{"formula": "CdMg₂Se₃", "sg": "Cc, monoclinic", "case": "substitutional P on the Se site (site 2 of 3), sublattice concentration 1/18", "xc": "WC", "computed widest gap near the Fermi level [eV]": 1.407, "computed gap between filled and empty levels [eV]": 0.181}